First-principles data

| Compound | Case | Functional | Remark | Result |
|---|---|---|---|---|
| clean W(110) surface | reaction acetone → C3H5O* + H* (by C-H scission), surface cell area 1.13 nm², p = 10 Pa | transition-state theory on rev-vdW-DF2//r2SCAN+rVV10 | this method missed its lab check on sticking probabilities; the adsorbed molecule has a nearly broken bond | Arrhenius activation energy of the reaction from the adsorbed state (250 °C) 0.37 eV; log10 of the rate constant of the reaction from the adsorbed state in s⁻¹ (250 °C) 9.6 |
| amorphous SiO2 surface bearing 4.1 OH groups per nm² | reaction O-H* + MoO2Cl2 → O-MoO2Cl* + HCl at a full inhibitor layer of trimethoxy(phenyl)silane (bound by SiPh(OMe)3 + H* → SiC8H11O2* + CH4O; 2.1 per nm²), less one molecule per cell,, surface cell area 1.45 nm², p = 10 Pa | transition-state theory on ωB97M-V//r2SCAN+rVV10 | not checked against measurements; one patch of a glass that a learned potential made; the reference layer relaxed to a lower form; the slab has a lower form; with estimated vibrations | Arrhenius activation energy of the reaction from the adsorbed state (400 °C) 0.88 eV; log10 of the rate constant of the reaction from the adsorbed state in s⁻¹ (400 °C) 6.6; log10 of the reverse rate constant in s⁻¹ (400 °C) 10.0; Arrhenius activation energy of desorption of the gaseous product (400 °C) 0.35 eV; log10 of the rate constant of desorption of the gaseous product in s⁻¹ (400 °C) 12.9; log10 of the reaction probability per collision (400 °C) -3.6 |
| amorphous Al2O3 surface bearing 7.2 OH groups per nm² | reaction O-H* + HBpin → O-B(pin)* + H2 (HBpin = pinacolborane), surface cell area 1.11 nm², p = 10 Pa | transition-state theory on rev-vdW-DF2//r2SCAN+rVV10 | this method missed its lab check on sticking probabilities; a higher saddle may lie on the way; includes a surface proton's move; one patch of a glass that a learned potential made; other bonds change too; the slab has a lower form | Arrhenius activation energy of the reaction from the adsorbed state (250 °C) 0.64 eV; log10 of the rate constant of the reaction from the adsorbed state in s⁻¹ (250 °C) 6.5 |
| clean Cu(111) surface | reaction CHO2* + H2O → HCOOH + OH* at a full inhibitor layer of HCOOH (bound by HCOOH → CHO2* + ½ H2; 6.7 per nm²), surface cell area 1.48 nm², p = 10 Pa | transition-state theory on r2SCAN+rVV10 | this method missed its lab check on layers' densities and losses; includes a rearrangement of the surface | Arrhenius activation energy of the reaction from the adsorbed state (250 °C) 0.39 eV; log10 of the prefactor of the reaction from the adsorbed state in s⁻¹ (250 °C) 13.3; log10 of the rate constant of the reaction from the adsorbed state in s⁻¹ (250 °C) 9.5 |
| amorphous Si3N4 with 4.3 F and 4.3 NH per nm² | reaction N-H* + HfCp(NMe2)3 → N-Hf(C5H5)(NMe2)2* + HNMe2 (HfCp(NMe2)3 = (cyclopentadienyl)tris(dimethylamido)hafnium), 1.16 nm² cell, gas at 10 Pa | transition-state theory on HSE06-D3(BJ)//r2SCAN+rVV10 | r2SCAN+rVV10 missed its lab check on sticking probabilities; crowded by its periodic images; its edge-sharing tetrahedra may be unusually reactive; one patch of a glass that a learned potential made; other bonds change too; the adsorbed molecule has a nearly broken bond; the slab has a lower form | Arrhenius activation energy of the reaction from the adsorbed state (250 °C) 0.57 eV; log10 of the rate constant of the reaction from the adsorbed state in s⁻¹ (250 °C) 7.0 |
| clean Ru(0001) surface | reaction Ti(NMe2)4 → C8H23N4Ti* + H* (by C-H scission; Ti(NMe2)4 = tetrakis(dimethylamido)titanium) at a full inhibitor layer of acetic acid (bound by AcOH → C2H3O2* + ½ H2; 7.6 per nm²), less one molecule per cell,, surface cell area 1.57 nm², p = 10 Pa | transition-state theory on rev-vdW-DF2//r2SCAN+rVV10 | not checked against measurements; with estimated vibrations | Arrhenius activation energy of the reaction from the adsorbed state (250 °C) 1.26 eV; log10 of the rate constant of the reaction from the adsorbed state in s⁻¹ (250 °C) -4.0; log10 of the reaction probability per collision (250 °C) -19.3 |
| amorphous HfO2 with 6.7 F per nm² | reaction F* + BuSH → SBu* + HF (BuSH = butanethiol), 1.19 nm² cell, gas at 10 Pa | transition-state theory on r2SCAN+rVV10 | this method missed its lab check on sticking probabilities; includes a rearrangement of the surface; one patch of a glass that a learned potential made; the slab has a lower form | Arrhenius activation energy of the reaction from the adsorbed state (250 °C) 1.41 eV; log10 of the prefactor of the reaction from the adsorbed state in s⁻¹ (250 °C) 12.7; log10 of the rate constant of the reaction from the adsorbed state in s⁻¹ (250 °C) -0.9 |
| hydroxylated m-ZrO2(-111) with 4.5 bridging OH/nm² | reaction [C4H9O]* + Ru(tmm)(CO)3 → [C4H9O]Ru(tmm)(CO)2* + CO (Ru(tmm)(CO)3 = tricarbonyl(trimethylenemethane)ruthenium) at a full inhibitor layer of butanal (bound by butanal + H* → C4H9O*; 3.0 per nm²), surface cell area 1.33 nm², p = 10 Pa | transition-state theory on ωB97M-V//r2SCAN+rVV10 | not checked against measurements; an unconfirmed saddle; with estimated vibrations | Arrhenius activation energy of the reaction from the adsorbed state (250 °C) 1.79 eV; log10 of the rate constant of the reaction from the adsorbed state in s⁻¹ (250 °C) -4.1; log10 of the reverse rate constant in s⁻¹ (250 °C) 12.5; log10 of the reaction probability per collision (250 °C) -16.2 |